Computed values

Within HSE06, Sc3FeAg2 (space group Cmmm) is found to have an E_form of -0.04 eV atom⁻¹.
Within HSE06, the (0001) surface of Cr3N2 (space group R-3c) (thickness t = 4.7 Å) is found to have a work function of 5.65 eV.
The (110) surface of Ti2TaIr (space group P4/mmm) (6.5 Å film) was studied in LDA (remark: doubtful: it includes the strain energy of another functional's geometry), where its surface formation energy equals 2.64 J m⁻².
The point defect V(Br)^{×} in Cs2ZrCl4Br2 (space group C2/m) (simulation box of 36 atoms) was studied in r2SCAN+rVV10, where its total magnetic moment per cell equals 1 μ_B and its largest local spin magnetic moment μ_spin equals 0.495 μ_B.
Within BLYP, NaLiCO3 (space group P63/mmc) (remark: doubtful: it includes the strain energy of another functional's geometry) is found to have an E_form of -1.76 eV atom⁻¹.
Within MS0, a neutral Sb-on-Al antisite in InAlAsSb (space group P-4m2) (32-atom cell, from the pure elements) (remark: doubtful: it includes the strain energy of another functional's geometry) is found to have a formation energy E_f of 2.20 eV.
Within MACE-MPA-0 (machine-learned potential), the point defect V(Pd)^{×} in YPdAuIn (space group F-43m) (32-atom cell, μ_i = μ_i(pure element)) is found to have a formation energy E_f of 0.98 eV.
Nb substituting for Ti (site 3 of 3) in HfTi3Al2C2 (space group P3m1) (1 in 12) was studied in PBEsol, where its density of states within about 0.4 eV of the Fermi energy equals 0.378 states/eV per atom.
Within r2SCAN, the (010) surface of In2Ga2BAs5 (space group Cm) (thickness t = 7.9 Å) is found to have an ionization energy of 5.12 eV.
Within PBEsol+DMFT, the point defect V(Cr)^{×} (6-fold site) in CuCr5Se8 (space group I-4m2) (simulation box of 28 atoms) is found to have a max. long-lived d moment (PM state) of 3.780 μ_B and a largest instantaneous d-shell moment m_inst of 3.957 μ_B.
ordered Mg0.2Cd0.6Zn0.2S0.6Se0.4 (space group Cm) was studied in PBEsol, where its alloy formation enthalpy from the Cm parent compounds Cd4ZnS3Se2 and Mg4ZnS3Se2 equals 7.590 meV/atom.
The point defect V(N)^{×} (site 2 of 5) in ordered Sc0.875In0.125N (space group Pmmm) (32-atom cell, μ_i = μ_i(pure element)) was studied in r2SCAN+D3(BJ)-ATM, where its formation energy E_f equals 4.26 eV.